| compound | space group | case | theory | result |
|---|---|---|---|---|
| 4H-silicon carbide | - | conduction electrons | r2SCAN + spin-orbit coupling | Seebeck coefficient at 600 K (doping 1e+18 per cm³) -571 μV/K; Seebeck coefficient at 600 K (doping 1e+19 per cm³) -375 μV/K; Seebeck coefficient at 600 K (doping 1e+20 per cm³) -198 μV/K; Seebeck coefficient at 600 K (doping 1e+21 per cm³) -83 μV/K |
| ordered Mg$_{0.25}$Cd$_{0.75}$Te | P$\bar{4}$3m | conduction electrons | HSE06 + spin-orbit coupling | Seebeck coefficient at 600 K (doping 1e+18 per cm³) -322 μV/K; Seebeck coefficient at 600 K (doping 1e+19 per cm³) -145 μV/K; Seebeck coefficient at 600 K (doping 1e+20 per cm³) -45 μV/K |
| Ti$_2$La$_2$SiO$_9$ | C2/m | holes in the valence band | r2SCAN + spin-orbit coupling | Seebeck coefficient at 600 K (doping 1e+18 per cm³) 771 μV/K; Seebeck coefficient at 600 K (doping 1e+19 per cm³) 573 μV/K; Seebeck coefficient at 600 K (doping 1e+20 per cm³) 375 μV/K; Seebeck coefficient at 600 K (doping 1e+21 per cm³) 183 μV/K |
| In2TeS5 | P1 | electrons | r2SCAN + spin-orbit coupling | Seebeck coefficient at 600 K (doping 1e+18 per cm³) -668 μV/K; Seebeck coefficient at 600 K (doping 1e+19 per cm³) -470 μV/K; Seebeck coefficient at 600 K (doping 1e+20 per cm³) -274 μV/K; Seebeck coefficient at 600 K (doping 1e+21 per cm³) -95 μV/K |
| MgBa$_2$As$_2$ | Cmc2$_1$ | conduction electrons | r2SCAN + spin-orbit coupling | Seebeck coefficient at 600 K (doping 1e+18 per cm³) -512 μV/K; Seebeck coefficient at 600 K (doping 1e+19 per cm³) -317 μV/K; Seebeck coefficient at 600 K (doping 1e+20 per cm³) -147 μV/K; Seebeck coefficient at 600 K (doping 1e+21 per cm³) -65 μV/K |
| AgMg2GaTe4 | I-42m | holes | r2SCAN + spin-orbit coupling | Seebeck coefficient at 600 K (doping 1e+18 per cm³) 604 μV/K; Seebeck coefficient at 600 K (doping 1e+19 per cm³) 408 μV/K; Seebeck coefficient at 600 K (doping 1e+20 per cm³) 223 μV/K; Seebeck coefficient at 600 K (doping 1e+21 per cm³) 82 μV/K |
| Sb2S3 | P21/c | holes | HSE06 + spin-orbit coupling | Seebeck coefficient at 600 K (doping 1e+18 per cm³) 691 μV/K; Seebeck coefficient at 600 K (doping 1e+19 per cm³) 493 μV/K; Seebeck coefficient at 600 K (doping 1e+20 per cm³) 298 μV/K; Seebeck coefficient at 600 K (doping 1e+21 per cm³) 122 μV/K |
| Ni$_4$Zr$_3$Ge$_4$ | Immm | conduction electrons | HSE06 + spin-orbit coupling | Seebeck coefficient at 600 K (doping 1e+18 per cm³) 19 μV/K; Seebeck coefficient at 600 K (doping 1e+19 per cm³) 18 μV/K; Seebeck coefficient at 600 K (doping 1e+20 per cm³) 17 μV/K; Seebeck coefficient at 600 K (doping 1e+21 per cm³) 4 μV/K |